According to r²SCAN, ThTeSe (P213) has a total magnetic moment per atom of 0.00 μ_B/atom.
At the r2SCAN+U level, Sr2Fe2O5 (I-42m) shows a total magnetic moment per atom of 0.00 μ_B/atom.
At the r2SCAN+rVV10 level, Ti2SbTe2 (P-3m1) shows a heat of formation of -0.66 eV per atom.
According to RPBE, LiMgSbO4 (C2/m) (compare: mixture) has a RPBE equilibrium volume of 11.19 A^3/atom and a RPBE formation energy of -1.761 eV per atom.